With r2SCAN+rVV10, we obtain for Al₂TiO₅(011) with a Zr₂N₂S(101̄0) overlayer a work of separation of 1.02 J/m², a shortest distance across of 2.04 Å and an interface dipole of 0.0495 eV. Calculations on Ca(001) on Ti2N(111) (anti-rutile structure) with r2SCAN+rVV10 yield a work of separation of 1.33 J/m², a work of adhesion (at most twice the metal's surface energy) of 1.10 J/m², a contact angle of 0 degrees and a spacing of 2.50 Å. With r2SCAN+rVV10, we obtain for AlGaAs₂(100) [zincblende (110)] with a RhTe(101̄0) overlayer (remark: this method failed a lab check: work of separation) a work of separation of 1.19 J/m². With r2SCAN+rVV10, we obtain for TiSi₂(001) [Cmcm] with a Zr(0001) overlayer, fit 3 a work of separation of 3.83 J/m², a shortest distance across of 2.65 Å and a contact potential of -0.163 eV.